Within r2SCAN, Y3BiO4Br4 (space group Pmm2) is found to have an enthalpy of formation of -2.74 eV/atom.
Within PBEsol, Si: silicon with 1 Al and 1 F added, in charge state +1, structure 8573f7 is found to have an E_rel (start = 0) of 0.17 eV.